{"compound": "Sn (100) coating on polar orthorhombic hafnia-type HfO2 (210)", "method": "r2SCAN+rVV10 with HSE06 band edges", "n-type Schottky barrier height [eV]": 2.45}